Computed values

## reaction Ru(CH3NC(CH2)NCH3)(Me-amd)(CO)2* → Ru(Me-amd)(CO)2* + CH3NC(CH2)NCH3* on Ru(10-11), Me-amd: N,N'-dimethylacetamidinate
rev-vdW-DF2 results
transition-state Ru–N bond length for the bond being broken: 3.00 Å
transition-state imaginary-mode wavenumber with immobile slab atoms, sign dropped: 128 cm^-1
net charge on the adsorbate at the saddle point (Bader partitioning): -1.25 e
ZPVE correction to the forward barrier height: -0.12 eV

## the reaction Ru(Me-amd)* + H* → Ru* + HMe-amd* on Al-terminated RuAl(100), HMe-amd: N,N'-dimethylacetamidine, Me-amd: N,N'-dimethylacetamidinate
rev-vdW-DF2 results
remark: the saddle is only one stage's, and another may be higher; a lower path, on which other bonds change too, may exist; DFT didn't follow the whole path
transition-state Ru–N bond length for the bond being broken: 2.30 Å
nitrogen-hydrogen distance in the activated complex (bond being formed): 1.47 Å
transition-state imaginary-mode wavenumber with immobile slab atoms, sign dropped: 1443 cm^-1
net charge on the adsorbate at the saddle point (Bader partitioning): -2.55 e
ZPVE correction to the forward barrier height: -0.05 eV